TiTaAl2 (space group No. 47) by PBEsol → K0 143 GPa
ordered Cs0.5K0.5RbTe (space group No. 164) by vdW-DF → K0 15 GPa